Computed values

ferroelectric orthorhombic HfO2, Si-Zr pair (SiHf–ZrHf), charge +1, spin 1/2, about C1 symmetry, nucleus: Si with 6 O at 1.78 to 1.87 Å, part of the defect, 1.78 Å from the atom with the most spin; r2SCAN on HSE06 geometries (remark: the electron may be partly the host's own); N↑ − N↓ in the atom's Voronoi cell: -0.013 electrons